Sc3As2Se in Immm, (010) surface, 10.8 Å film by HSE06 hybrid DFT => DOS near E_F (about ±0.2 eV) 0.227 states/eV per atom
Hg₄AgPd₄ in I4/mmm, tetragonal by r2SCAN meta-GGA => DOS near E_F (about ±0.4 eV) 0.289 states/eV per atom
Y₃RhIn₂Al₃(101̄0) surface in P6̄2m, hexagonal, slab thickness = 18.5 Å by HSE06 hybrid DFT => calculated E_gap 0.00 eV
Ni₂Se₃(0001) surface in R3̄c, rhombohedral, slab thickness = 10.4 Å by DFT (PBEsol) => work function φ 5.05 eV
Mg₂Cd₃HgTe₆ in P4̄m2, tetragonal, Be substituting for Mg (Be_Mg), on 1 of 8 sublattice sites by r2SCAN+rVV10 => ΔE_sub 1.45 eV
GaBAs₂ in Fmm2, orthorhombic, neutral As on the Ga site (As_Ga) (site 2 of 2), 32 atoms per supercell, pure elements as reference by DFT (PBEsol) => E_form 1.70 eV
MoIr₂ in I4₁/amd, tetragonal by vdW-DF-cx => DOS near E_F (about ±0.4 eV) 0.744 states/eV per atom
ZrIBr2 in Cmcm, neutral I vacancy, 32-atom cell by r2SCAN+D3(BJ) => average outward movement of the atoms coordinating the defect site 0.276 Å, maximum displacement of a host atom from its unrelaxed position 0.293 Å
Pd₂SnSe₃(0001) surface in P3̄m1, trigonal, slab thickness = 5.0 Å by DFT (PBEsol) => work function φ 4.25 eV
Sc3Zn9Al2 in C2/m, neutral Zn-on-Al antisite, 28-atom cell by DFT (PBEsol) => DOS near E_F (about ±0.4 eV) 0.471 states/eV per atom
Sn₂SSe₃ in P1, triclinic, Te substituting for Se (Te_Se) (site 5 of 6), on 1 of 12 sublattice sites by RS-DDH => calculated largest E_g near the Fermi energy 1.058 eV, calculated E_gap (HOMO-LUMO) 1.058 eV
Li4Tl2Al2SeS7 in P1 by DFT (PBEsol) => ΔE_f -0.95 eV per atom